First-principles data

## ordered Cu2Te0.5Se2.5 in Pmmn, iodine substituting for selenium (ISe) (next to 4 Cu), substituted fraction x = 1/20
r²SCAN results
electronic DOS in a window of about ±0.4 eV centered on the Fermi energy: 0.578 states/eV per atom

## NaIrPb2O6 in R3, vanadium substituting for lead (site 1 of 2), substituted fraction x = 1/6
r²SCAN results
electronic DOS in a window of about ±0.4 eV centered on the Fermi energy: 0.421 states/eV per atom

## TlSe-type In0.5Ga0.5Se
HSEsol results
electronic DOS in a window of about ±0.4 eV centered on the Fermi energy: 0.104 states/eV per atom

## TaWS3Se, sheet
DFT-LDA results
electronic DOS in a window of about ±0.4 eV centered on the Fermi energy: 0.420 states/eV per atom

## La3Pt2Ge4 in C2/m, lutetium substituting for lanthanum (LuLa) (site 2 of 2), 16.7% Lu substitution
HSE results
electronic DOS in a window of about ±0.4 eV centered on the Fermi energy: 0.376 states/eV per atom

## TiV3Rh4 in I4/mmm
GGA-PBEsol results
electronic DOS in a window of about ±0.4 eV centered on the Fermi energy: 1.171 states/eV per atom

## CV2 in P-3m1, O substituting for C, 1 in 9
HSE results
electronic DOS in a window of about ±0.4 eV centered on the Fermi energy: 0.394 states/eV per atom

## epsilon-FeSi-type NiSi, lead substituting for nickel (PbNi), 25% Pb substitution
GGA-PBEsol results
electronic DOS in a window of about ±0.4 eV centered on the Fermi energy: 0.499 states/eV per atom

## HfZr2PtTe8 in P3m1, neutral Te vacancy (site 3 of 8), 36-atom cell
HSE06+D3(BJ) results
electronic DOS in a window of about ±0.4 eV centered on the Fermi energy: 0.301 states/eV per atom

## As3Se4, antimony substituting for arsenic (SbAs) (site 1 of 2) in a sheet, substituted fraction x = 1/12
GGA-PBEsol results
remark: doubtful
electronic DOS in a window of about ±0.4 eV centered on the Fermi energy: 0.364 states/eV per atom

## Co3Ag2Cu3 in Cm, neutral Cu vacancy (next to 2 Ag, 6 Co and 4 Cu), 24-atom cell
GGA-PBEsol results
electronic DOS in a window of about ±0.4 eV centered on the Fermi energy: 1.093 states/eV per atom
spin polarization around the Fermi energy: -68.71 %
total magnetization of the cell: 15 Bohr magnetons
largest local magnetic moment (spin contribution): 1.702 Bohr magnetons

## InAl5P3As3 in P3m1, neutral vacant phosphorus site (VP) (site 2 of 3), 36 atoms per supercell
r²SCAN results
electronic DOS in a window of about ±0.4 eV centered on the Fermi energy: 0.189 states/eV per atom

## BiInNi2O6 in R3
rVV10 results
electronic DOS in a window of about ±0.4 eV centered on the Fermi energy: 0.446 states/eV per atom

## Fe2Pt5Pd5 in C2/m, copper substituting for palladium (CuPd) (next to 2 Fe, 4 Pd and 6 Pt), substituted fraction x = 1/15
GGA-PBEsol results
electronic DOS in a window of about ±0.4 eV centered on the Fermi energy: 0.950 states/eV per atom
spin polarization around the Fermi energy: -11.26 %
total magnetization of the cell: 26.25 Bohr magnetons
largest local magnetic moment (spin contribution): 3.240 Bohr magnetons

## Ca2ZnGa4Al3 in P-4m2, Sn substituting for Zn, 1 in 4
vdW-DF3-opt1 results
electronic DOS in a window of about ±0.4 eV centered on the Fermi energy: 0.232 states/eV per atom

## ordered BaMg0.5Zn1.5Si2 in P-4m2
r2SCAN+SOC results
electronic DOS in a window of about ±0.4 eV centered on the Fermi energy: 0.239 states/eV per atom

## HfCoSn in P-62c, neutral tin-on-cobalt antisite defect (SnCo) (10-fold site), 36 atoms per supercell
optB86b-vdW results
electronic DOS in a window of about ±0.4 eV centered on the Fermi energy: 0.446 states/eV per atom

## Sc4SnSbTe2 in P2/m, bromine substituting for tellurium (BrTe) (site 1 of 2), 25% Br substitution
SCAN results
electronic DOS in a window of about ±0.4 eV centered on the Fermi energy: 0.452 states/eV per atom

## Nb24Te7Br in R3, two solute atoms near each other
HSE results
electronic DOS in a window of about ±0.4 eV centered on the Fermi energy: 0.461 states/eV per atom

## AgRh5Se8 in I-4m2
HSE results
electronic DOS in a window of about ±0.4 eV centered on the Fermi energy: 0.423 states/eV per atom

## CaGeN in P4/nmm, neutral vacant germanium site (VGe), 24 atoms per supercell
optB88-vdW results
electronic DOS in a window of about ±0.4 eV centered on the Fermi energy: 0.201 states/eV per atom

## EuAl2Ge2 in P-3m1
HISS results
electronic DOS in a window of about ±0.4 eV centered on the Fermi energy: 0.077 states/eV per atom
spin polarization around the Fermi energy: 41.70 %
largest local magnetic moment (spin contribution): 6.941 Bohr magnetons

## UO2 in Fm-3m, neutral oxygen self-interstitial (O_i), 24 atoms per supercell
GGA-PBEsol results
remark: doubtful
electronic DOS in a window of about ±0.4 eV centered on the Fermi energy: 1.403 states/eV per atom
spin polarization around the Fermi energy: 87.94 %

## ScTa2Fe9 in C2/m, niobium substituting for tantalum (NbTa), substituted fraction x = 1/6
r²SCAN results
electronic DOS in a window of about ±0.4 eV centered on the Fermi energy: 0.631 states/eV per atom
spin polarization around the Fermi energy: -4.85 %
total magnetization of the cell: 52.01 Bohr magnetons
largest local magnetic moment (spin contribution): 2.472 Bohr magnetons

## hcp Ag
TM results
electronic DOS in a window of about ±0.4 eV centered on the Fermi energy: 0.283 states/eV per atom

## SrCuGe in P2_13
mTASK results
remark: doubtful: the average over energy may be far from the value at the Fermi level itself, and can even change the other way
electronic DOS in a window of about ±0.4 eV centered on the Fermi energy: 0.408 states/eV per atom

## YPt2Al3 in P6/mmm, Cd substituting for Al, 1 in 18
HISS results
electronic DOS in a window of about ±0.4 eV centered on the Fermi energy: 0.297 states/eV per atom

## Nb2Cr3Co in R-3m
HSE results
electronic DOS in a window of about ±0.4 eV centered on the Fermi energy: 0.793 states/eV per atom

## La2YSnN in P2/m
GGA-PBEsol results
electronic DOS in a window of about ±0.4 eV centered on the Fermi energy: 0.703 states/eV per atom

## Y4Se3S in Pm-3m, neutral Se vacancy, 32-atom cell
vdW-DF-cx results
electronic DOS in a window of about ±0.4 eV centered on the Fermi energy: 0.530 states/eV per atom

## Sn3Si5C6Ge2 in P1, B substituting for C (site 4 of 6), 1 in 12
HSE results
electronic DOS in a window of about ±0.4 eV centered on the Fermi energy: 0.024 states/eV per atom

## Nb2CN in P3m1, tungsten substituting for niobium (WNb) (site 3 of 4), 25% W substitution
WC results
electronic DOS in a window of about ±0.4 eV centered on the Fermi energy: 0.393 states/eV per atom